First-principles data

We ran PBE on the (010) surface of Be3ZnSTeSe2 (Cm) (7.6 Å film) and found that its average nearest-neighbor distance is 2.168 Å, its vertical distance between the film's topmost and bottommost nuclei is 6.922 Å and its shortest interatomic distance is 1.981 Å.
When InScY2F12 (I-42m) is calculated with r2SCAN, the formation energy per atom is -3.93 eV atom⁻¹.
When a (001) slab of iron (Fe) (Fd-3m) (4.4 Å film) is calculated with MEAM (force field), the specific surface energy is 2.37 J/m^2. Measurements on Fe (phase not stated) find a mean surface energy of 2.1 J/m² (generally measured just below melting point).
When a (0001) slab of ilmenite-type magnesium metastannate (R-3) (4.6 Å film) is calculated with PBE, the electron affinity (EA) is 2.20 eV.
We ran PBEsol on Al5SbP2As2 (P1) and found that its hole effective mass (harmonic mean over directions) is 0.411 m_0 and its ΔH_mix relative to Al5P3As2 (Imm2) and Al5Sb3As2 (Imm2) is 13.24 meV per atom.
We ran LDA on the (001) surface of Ir2SbAsS2 (P21) (5.9 Å film) and found that its electron affinity (EA) is 4.74 eV.
When a nanosheet of MoSeTe (P63mc) (3 layers) is calculated with LDA (remark: doubtful), the electron affinity (EA) is 5.39 eV.
When Ca6As3BrCl2 (P31m) is calculated with LDA (remark: doubtful: it includes the strain energy of another functional's geometry), the formation energy per atom is -1.71 eV atom⁻¹.